Computed values

We ran PET-MAD-S 1.6 (machine-learned potential) on ordered Sn2.5Ge0.5C2 (I-4m2, tetragonal) and found that its C44 is 59.81 GPa, its Voigt-Reuss-Hill Poisson ratio ν_VRH is 0.291, its theoretical Vickers hardness (Hv, empirical model) is 8.028 GPa, its longitudinal sound velocity vl (polycrystalline) is 5.249 km s⁻¹, its polycrystalline shear wave velocity is 2.850 km s⁻¹ and its θD from elastic constants is 360.4 K.
We ran MACE-MPA-0 (machine-learned potential) on BAl3P3Sb (P3m1) and found that its C44 is 24.96 GPa, its Voigt-Reuss-Hill Poisson ratio ν_VRH is 0.366, its theoretical Vickers hardness (Hv, empirical model) is 3.515 GPa, its longitudinal sound velocity vl (polycrystalline) is 5.935 km s⁻¹, its polycrystalline shear wave velocity is 2.726 km s⁻¹ and its θD from elastic constants is 335.2 K.
We ran DFT (PBEsol) on Pb2CdSn2S5 (R-3m, rhombohedral) and found that its C44 is 33.33 GPa, its Voigt-Reuss-Hill Poisson ratio ν_VRH is 0.322, its longitudinal sound velocity vl (polycrystalline) is 3.907 km s⁻¹, its polycrystalline shear wave velocity is 2.003 km s⁻¹ and its θD from elastic constants is 232.7 K.
We ran PET-OMat-S (machine-learned potential) on KLuIn2Br6 (R3, rhombohedral) and found that its C44 is 4.98 GPa, its Voigt-Reuss-Hill Poisson ratio ν_VRH is 0.374, its longitudinal sound velocity vl (polycrystalline) is 2.018 km s⁻¹, its polycrystalline shear wave velocity is 0.906 km s⁻¹ and its θD from elastic constants is 89.64 K.
We ran DFT (PBEsol) on B5P3Sb2 (R3m) and found that its C44 is 101.8 GPa, its Voigt-Reuss-Hill Poisson ratio ν_VRH is 0.182, its theoretical Vickers hardness (Hv, empirical model) is 16.36 GPa, its longitudinal sound velocity vl (polycrystalline) is 7.757 km s⁻¹, its polycrystalline shear wave velocity is 4.834 km s⁻¹ and its θD from elastic constants is 658.2 K.
We ran MACE-MPA-0 (machine-learned potential) on YNbO4 (I4_1/amd, tetragonal) and found that its C44 is 10.18 GPa, its Voigt-Reuss-Hill Poisson ratio ν_VRH is 0.396, its longitudinal sound velocity vl (polycrystalline) is 5.981 km s⁻¹, its polycrystalline shear wave velocity is 2.483 km s⁻¹ and its θD from elastic constants is 337.4 K.
When CaAgCuSi2 (I-4m2, tetragonal) is calculated with PET-MAD-S 1.6 (machine-learned potential), the C44 is 54.29 GPa, the Voigt-Reuss-Hill Poisson ratio ν_VRH is 0.269, the longitudinal sound velocity vl (polycrystalline) is 5.375 km s⁻¹, the polycrystalline shear wave velocity is 3.022 km s⁻¹ and the θD from elastic constants is 384.7 K.
We ran SevenNet-0+D3(BJ) (machine-learned potential) on CaZnOSe (P6_3mc, hexagonal) and found that its C44 is 31.58 GPa, its Voigt-Reuss-Hill Poisson ratio ν_VRH is 0.307, its longitudinal sound velocity vl (polycrystalline) is 5.018 km s⁻¹, its polycrystalline shear wave velocity is 2.649 km s⁻¹ and its θD from elastic constants is 333.5 K.
We ran DFT (PBEsol) on SrCaAuAs (F-43m, cubic) and found that its C44 is 21.29 GPa, its Voigt-Reuss-Hill Poisson ratio ν_VRH is 0.269, its longitudinal sound velocity vl (polycrystalline) is 3.675 km s⁻¹, its polycrystalline shear wave velocity is 2.067 km s⁻¹ and its θD from elastic constants is 234.9 K.
When InPO4 (I-4) is calculated with SevenNet-0 (machine-learned potential), the C44 is 12.15 GPa, the Voigt-Reuss-Hill Poisson ratio ν_VRH is 0.241, the longitudinal sound velocity vl (polycrystalline) is 3.305 km s⁻¹, the polycrystalline shear wave velocity is 1.931 km s⁻¹ and the θD from elastic constants is 239.3 K.
When KNaBa2Br6 (R3, rhombohedral) is calculated with MACE-MPA-0+D3(BJ) (machine-learned potential), the C44 is 4.98 GPa, the Voigt-Reuss-Hill Poisson ratio ν_VRH is 0.371, the longitudinal sound velocity vl (polycrystalline) is 2.337 km s⁻¹, the polycrystalline shear wave velocity is 1.059 km s⁻¹ and the θD from elastic constants is 105.1 K.
When glaserite-type Cs3NaMo2O8 is calculated with LC-ωPBE, the C44 is 7.48 GPa, the Voigt-Reuss-Hill Poisson ratio ν_VRH is 0.309, the longitudinal sound velocity vl (polycrystalline) is 2.958 km s⁻¹, the polycrystalline shear wave velocity is 1.556 km s⁻¹ and the θD from elastic constants is 188.3 K.
We ran PET-OMat-S+D3(BJ) (machine-learned potential) on Li2TeI6 (R-3, rhombohedral) and found that its C44 is 9.46 GPa and its Voigt-Reuss-Hill Poisson ratio ν_VRH is 0.184.
When Y4NS3 (I4/mmm, tetragonal) is calculated with PET-MAD-S 1.6 (machine-learned potential), the C44 is 37.25 GPa, the Voigt-Reuss-Hill Poisson ratio ν_VRH is 0.256, the longitudinal sound velocity vl (polycrystalline) is 5.895 km s⁻¹, the polycrystalline shear wave velocity is 3.375 km s⁻¹ and the θD from elastic constants is 413.4 K.
We ran SevenNet-0 (machine-learned potential) on Ni5Al4Si (P4/mmm) and found that its C44 is 69.74 GPa and its Voigt-Reuss-Hill Poisson ratio ν_VRH is 0.414.
We ran PET-MAD-S 1.6 (machine-learned potential) on CsGaPH (P3m1, trigonal) and found that its C44 is 27.23 GPa, its Voigt-Reuss-Hill Poisson ratio ν_VRH is 0.258, its longitudinal sound velocity vl (polycrystalline) is 4.028 km s⁻¹, its polycrystalline shear wave velocity is 2.300 km s⁻¹ and its θD from elastic constants is 268.2 K.